## ruthenium [Fm-3m], Ru-site Rh at the (111) ISF
r²SCAN (VASP) results
remark: this method missed its lab check
change in the fault energy per 1% of sites (estimated for a dilute random solution): 12.2 mJ/m²

## Al [Fm-3m], Y on Al's site at the intrinsic stacking fault on (111)
r²SCAN (VASP) results
remark: this method missed its lab check
change in the fault energy per 1% of sites (estimated for a dilute random solution): -22.0 mJ/m²